CsZnCrTe3 (space group P21/m) by r2SCAN+rVV10 => other spins edge below the valence band top 0.16 eV, other spins edge above the conduction band bottom 0.99 eV